compound	space group	case	theory	result
Ba₃YIr₂O₉	P-3m1	193Ir Mössbauer resonance	r2SCAN	iridium quadrupole splitting Δ -0.12 mm/s; principal component of the electric field gradient at the iridium site -0.78 ×10²¹ V/m²; EFG asymmetry (Ir) 0.00
IrCuAu	P4/nmm	193Ir Mössbauer resonance	r2SCAN	iridium quadrupole splitting Δ -0.58 mm/s; principal component of the electric field gradient at the iridium site -3.74 ×10²¹ V/m²; EFG asymmetry (Ir) 0.00
Sc₆Ag₅Au	Cmmm	197Au Mössbauer resonance	r2SCAN	gold quadrupole splitting Δ -0.14 mm/s; principal component of the electric field gradient at the gold site -1.25 ×10²¹ V/m²; EFG asymmetry (Au) 0.49
BaNiIrSi2	I-4m2	193Ir Mössbauer spectrum	r2SCAN	iridium quadrupole splitting Δ 0.47 mm/s; principal component of the electric field gradient at the iridium site 3.04 ×10²¹ V/m²; EFG asymmetry (Ir) 0.00
Pt₄AuZn₁₀	R-3m	197Au Mössbauer resonance	r2SCAN	gold quadrupole splitting Δ 0.76 mm/s; principal component of the electric field gradient at the gold site 7.14 ×10²¹ V/m²; EFG asymmetry (Au) 0.00
NaMgIrH₄	P2₁/m	193Ir Mössbauer resonance	r2SCAN	iridium quadrupole splitting Δ -2.37 mm/s; principal component of the electric field gradient at the iridium site -15.3 ×10²¹ V/m²; EFG asymmetry (Ir) 0.22
AuScO₂	R-3m	197Au Mössbauer resonance	r2SCAN	gold quadrupole splitting Δ -2.97 mm/s; principal component of the electric field gradient at the gold site -28.0 ×10²¹ V/m²; EFG asymmetry (Au) 0.00
Sc₃Au₄Si₄	Immm	197Au Mössbauer resonance	r2SCAN	gold quadrupole splitting Δ -1.06 mm/s; principal component of the electric field gradient at the gold site -9.88 ×10²¹ V/m²; EFG asymmetry (Au) 0.31
BaSrAuGeSi₂	Fmmm	197Au Mössbauer resonance	r2SCAN	gold quadrupole splitting Δ 4.05 mm/s; principal component of the electric field gradient at the gold site 35.7 ×10²¹ V/m²; EFG asymmetry (Au) 0.65
Sc₄Co₂IrCu	R-3m	193Ir Mössbauer resonance	r2SCAN	iridium quadrupole splitting Δ 0.41 mm/s; principal component of the electric field gradient at the iridium site 2.36 ×10²¹ V/m²; EFG asymmetry (Ir) 0.89
YCoIr₂Ga₄	R-3m	193Ir Mössbauer resonance	r2SCAN	iridium quadrupole splitting Δ -0.24 mm/s; principal component of the electric field gradient at the iridium site -1.50 ×10²¹ V/m²; EFG asymmetry (Ir) 0.52
Ca2Ag3Au4	Fmmm	197Au Mössbauer spectrum	r2SCAN	gold quadrupole splitting Δ -2.03 mm/s; principal component of the electric field gradient at the gold site -19.2 ×10²¹ V/m²; EFG asymmetry (Au) 0.08